Computed values

formula, case, functional, remark, result
a-In–Ga–Zn–O with cation ratio In:Ga:Zn = 4:1:1, "In atom (bonded to 5 O at 2.06 to 2.21 Å), sample 1, generated by quenching, no defect introduced", HSE06 on r2SCAN geometries, "such values missed their lab check, which had only other elements; a learned potential made the glass", quadrupole coupling C_Q of ¹¹⁵In -265 MHz
amorphous In-Ga-Zn oxide (In:Ga:Zn = 1:2:1), "In atom (bonded to 5 O and 1 H; to 6 O without the defect; 2.08 Å from the defect) at an O vacancy holding one H (charge +1; as H on metal; the missing O was bonded to 2 In and 1 Ga; nearest metals In at 2.0 Å, In at 2.1 Å, Ga at 3.0 Å, In at 3.3 Å and Zn at 3.3 Å)", r²SCAN, "such values missed their lab check, which had only other elements; a learned potential made the glass", quadrupole coupling C_Q of ¹¹⁵In 103 MHz; field-gradient asymmetry η 0.72
amorphous indium zinc oxide with an atomic In:Zn ratio of 5:1, "In atom (bonded to 6 O; 2.91 Å from the defect) at interstitial H (charge -1; as a hydroxyl; nearest metals Zn at 2.5 Å, In at 2.6 Å, In at 2.8 Å, In at 2.9 Å and In at 2.9 Å)", HSE06 on r2SCAN geometries, "such values missed their lab check, which had only other elements; a learned potential made the glass; it may ionize in a larger cell; metals trap two of the electrons, and in HSE06 such forms are almost never as stable as charge +1; includes a lasting rearrangement of the glass", quadrupole coupling C_Q of ¹¹⁵In -180 MHz
amorphous indium gallium oxide with an atomic In:Ga ratio of 3:1, "In atom (bonded to 6 O at 2.03 to 2.38 Å), sample 3, generated by quenching, no defect introduced", r2SCAN with semicore states, "such values missed their lab check, which had only other elements; a learned potential made the glass", quadrupole coupling C_Q of ¹¹⁵In -213 MHz
InGaZnO₄ in the amorphous state, "In atom (bonded to 5 O and 1 H; to 6 O without the defect; 2.23 Å from the defect) at an O vacancy holding one H (charge +1; as H on metal; the missing O was bonded to 1 In, 1 Ga and 1 Zn; nearest metals Ga at 2.0 Å, In at 2.3 Å, Zn at 2.5 Å, Ga at 2.8 Å and Ga at 3.2 Å)", LAK on r2SCAN geometries, "such values missed their lab check, which had only other elements; a learned potential made the glass", quadrupole coupling C_Q of ¹¹⁵In -228 MHz
amorphous indium gallium oxide with an atomic In:Ga ratio of 1:1, "In atom (bonded to 6 O at 2.07 to 2.22 Å), sample 3, generated by quenching, no defect introduced", LAK on r2SCAN geometries, "such values missed their lab check, which had only other elements; a learned potential made the glass", quadrupole coupling C_Q of ¹¹⁵In 159 MHz
a-In–Ga–Zn–O with cation ratio In:Ga:Zn = 2:2:1, "In atom (bonded to 5 O; to 6 O without the defect; 3.58 Å from the defect) at interstitial H (charge -1; as H on metal; nearest metals Zn at 1.6 Å, In at 2.3 Å, In at 2.6 Å, Ga at 3.4 Å and In at 3.6 Å)", r²SCAN, "such values missed their lab check, which had only other elements; a learned potential made the glass; usually not the lowest form at this charge", quadrupole coupling C_Q of ¹¹⁵In 321 MHz; field-gradient asymmetry η 0.55
amorphous In-Ga oxide (In:Ga = 2:1), "In atom (bonded to 5 O; 3.91 Å from the defect) at an O vacancy holding one H (charge +1; as H on metal; the missing O was bonded to 1 In and 2 Ga; nearest metals Ga at 2.1 Å, Ga at 2.5 Å, In at 3.1 Å, Ga at 3.2 Å and Ga at 3.6 Å)", HSE06 on r2SCAN geometries, "such values missed their lab check, which had only other elements; a learned potential made the glass", quadrupole coupling C_Q of ¹¹⁵In 226 MHz
In₂O₃ in the amorphous state, "In atom (bonded to 6 O at 2.11 to 2.36 Å), sample 2, generated by quenching, no defect introduced", LAK on r2SCAN geometries, "such values missed their lab check, which had only other elements; a learned potential made the glass", quadrupole coupling C_Q of ¹¹⁵In -144 MHz
a-In–Ga–Zn–O with cation ratio In:Ga:Zn = 5:1:6, "In atom (bonded to 5 O; 3.90 Å from the defect) at an O vacancy (charge +2; the missing O was bonded to 1 In, 1 Ga and 1 Zn; nearest metals Zn at 2.4 Å, Ga at 2.7 Å, In at 2.8 Å, Zn at 3.2 Å and Zn at 3.3 Å)", HSE06 on r2SCAN geometries, "such values missed their lab check, which had only other elements; a learned potential made the glass", quadrupole coupling C_Q of ¹¹⁵In -273 MHz
a-In–Ga–Zn–O with cation ratio In:Ga:Zn = 10:1:1, "In atom (bonded to 5 O; to 6 O without the defect; 2.24 Å from the defect) at an O vacancy holding one H (charge -1; as H on metal; the missing O was bonded to 3 In; nearest metals Ga at 1.6 Å, In at 2.1 Å, In at 2.1 Å, In at 2.2 Å and In at 3.9 Å)", LAK on r2SCAN geometries, "such values missed their lab check, which had only other elements; a learned potential made the glass; it may ionize in a larger cell; metals trap two of the electrons, and in HSE06 such forms are almost never as stable as charge +1", quadrupole coupling C_Q of ¹¹⁵In -253 MHz
a-In–Ga–Zn–O with cation ratio In:Ga:Zn = 5:1:3, "In atom (bonded to 6 O at 2.07 to 2.41 Å), sample 4, generated by quenching, no defect introduced", LAK on r2SCAN geometries, "such values missed their lab check, which had only other elements; a learned potential made the glass", quadrupole coupling C_Q of ¹¹⁵In -164 MHz